Q: What does PBE+D3(BJ) give for the Si_Ge⁰ defect (site 2 of 3) in Ge₃Si₃N₈ (space group #9) (28-atom cell)?
A: The calculated largest E_g near the Fermi energy is 3.310 eV and the calculated electronic gap between occupied and empty levels is 3.310 eV.

Q: What does MACE-MPA-0 (machine-learned potential) give for ZrSnGeSi₃N₈ (space group #6)?
A: The formation energy per atom is -0.60 eV per atom.

Task: estimate the PBEsol result for the (10-10) facet of hexagonal InGaO₃ (11.5 Å film).
Answer: electron affinity χ 5.02 eV

Task: estimate the PBEsol result for the (110) facet of AlTaO₄ (aluminium tantalate) (space group #109) (6.9 Å film).
Answer: valence band maximum below the vacuum level 8.00 eV

Q: What does PBEsol give for CrHf2CN2 (space group P3m1)?
A: The atomic volume is 10.7 Å3/atom.

Q: What does PET-MAD-S 1.6 (machine-learned potential) give for a neutral H interstitial in Mo6SnS8 (space group R-3) (30-atom cell, from the pure elements)?
A: The formation enthalpy is 0.44 eV.

Q: What does PBEsol give for the Ge_Sb⁰ defect in GeSb₂Se₄ (space group #166) (under +1.5% of biaxial strain in the (0001) plane (on the ordered crystal's own axes), 28-atom cell)?
A: The density of states within about 0.4 eV of the Fermi energy is 0.346 states/eV per atom.

Experimentally, AgCl (Fm-3m) has an electron affinity of 3 eV.
Q: What does PBEsol give for the (10-10) facet of AgCl (silver(I) chloride) (space group #186) (10.9 Å film)?
A: The electron affinity χ is 4.93 eV.

Task: estimate the PBEsol result for the (001) facet of monoclinic hafnia (10.3 Å film).
Answer: surface formation energy 1.70 J m⁻²

Task: estimate the LAK result for the I_Se defect (site 2 of 3) in a sheet of W₂Mo₂S₅Se₃ (16.7% I).
Answer: total spin moment per cell 1 μB and largest local magnetic moment (spin contribution) 0.803 μB

Task: estimate the MACE-MPA-0 (machine-learned potential) result for Al5Ga3C2O8 (space group P1).
Answer: Hill shear modulus 54.23 GPa, aggregate Young's modulus Y (VRH) 139.3 GPa, maximum zone-centre phonon frequency ω_max of the modelled cell 785.9 1/cm, alloy formation enthalpy from the Cmc21 parent compounds Al₄CO₄ and Ga₄CO₄ 2.636 meV per atom, ν (Hill average) 0.284 and speed of sound (longitudinal, polycrystalline) 7.178 km/s

Q: What does r2SCAN+rVV10 give for the Hᵢ⁰ defect in AlB2-type magnesium diboride (24-atom cell)?
A: The density of states within about 0.4 eV of the Fermi energy is 0.187 states/eV per atom.

Q: What does PBE give for the N_O defect (site 1 of 3) in Si₂GeO₆ (space group #5) (16.7% N)?
A: The length of lattice vector a is 8.849 Å, the b is 5.071 Å, the lattice constant c is 5.605 Å, the mean dopant-site bond length (CN = 2) is 1.780 Å and the ΔV/V (per-atom volumes) is 2.372 %.

Task: estimate the PBE+D3(BJ) result for a neutral Bi-on-Se antisite (site 3 of 3) in nevskite (BiSe) (space group P-3m1) (36-atom cell).
Answer: mean outward displacement of first-shell atoms from the defect site 0.015 Å and maximum atomic displacement in the host lattice 0.125 Å

In experiments on RuSi (phase not stated), the formation enthalpy is -84.098 kJ/mol, or -0.43581 eV/atom.
Q: What does r2SCAN give for CsCl-type ruthenium monosilicide?
A: The formation energy per atom is -0.65 eV per atom.

Q: What does PBE give for the Sc_Zr defect (site 1 of 2) in HfZr₂GeO₈ (space group #6) (1 in 4)?
A: The total spin moment per cell is 1 μB and the largest local magnetic moment (spin contribution) is 0.277 μB.

When ZnS (phase not stated) is measured, the ionisation energy is 7.5 eV.
Q: What does LDA give for the (10-10) facet of wurtzite zinc sulphide (13.0 Å film)?
A: The valence band maximum below the vacuum level is 6.08 eV.

Task: estimate the SCAN result for post-perovskite CaRhO₃ (remark: doubtful: the run may have ended in a false, metastable or unconverged electronic or spin state).
Answer: density of states within about 0.4 eV of the Fermi energy 0.614 states/eV per atom and largest local magnetic moment (spin contribution) 0.001 μB

Q: What does r2SCAN give for Ta₈BC₃ (space group #89)?
A: The formation energy per atom is -0.29 eV per atom.

Q: What does PBEsol give for the Hg_Zn⁰ defect (site 2 of 2) in CdHg₂Zn₂Te₅ (space group #8) (30-atom cell, from the pure elements) (remark: doubtful: it includes the strain energy of another functional's geometry)?
A: The formation enthalpy is 0.68 eV.

Q: What does LDA give for a free-standing 2D crystal of orthorhombic palladium disulfide (space group #61) (1 layer)?
A: The valence band maximum below the vacuum level is 5.83 eV.

Task: estimate the PBEsol result for the Cuᵢ⁰ defect in RbTiPBr₂ (space group #187) (35-atom cell).
Answer: density of states within about 0.4 eV of the Fermi energy 0.307 states/eV per atom

Q: What does PBEsol give for the As_Te defect in hexagonal zinc telluride (space group #186) (1 in 18)?
A: The substitution energy E_sub is 1.09 eV.

Task: estimate the HSE06@PBE result for the (11-20) facet of Mg₂SSe (space group #160) (4.1 Å film).
Answer: calculated E_g (direct) 4.311 eV